Calculated properties

HSE06 gives a zirconium dopant on a hafnium site next to a tungsten dopant on a hafnium site (Zr_Hf–W_Hf) in baddeleyite-type hafnium dioxide (charge 0, spin 1, about C1 symmetry, nucleus: Hf with 7 O at 2.05 to 2.24 Å, 3.42 Å from the atom with the most spin) (remark: hardly checked against measurements for such a metal; the isotropic part lacks core polarization) a smallest-magnitude principal value of the ¹⁷⁷Hf hyperfine tensor of 4.81 MHz, a ¹⁷⁷Hf principal hyperfine coupling constant (middle by magnitude) of 5.21 MHz and a hafnium-177 hyperfine interaction tensor eigenvalue farthest from zero of 5.61 MHz.

HSE06 predicts that a missing oxygen atom next to a tantalum dopant on a hafnium site (v_O–Ta_Hf) in HZO in Pc, #7 (polar orthorhombic phase, Hf and Zr in alternate (001) planes, charge 0, spin 1/2, on the O site with 2 Hf and 2 Zr at a mean 2.19 Å, about C1 symmetry, nucleus: Hf with 6 O at 2.02 to 2.23 Å, 3.52 Å from the atom with the most spin) (remark: hardly checked against measurements for such a metal; the isotropic part lacks core polarization) has a smallest-magnitude principal value of the ¹⁷⁷Hf hyperfine tensor of -7.11 MHz, a ¹⁷⁷Hf principal hyperfine coupling constant (middle by magnitude) of -8.49 MHz and a hafnium-177 hyperfine interaction tensor eigenvalue farthest from zero of -8.77 MHz.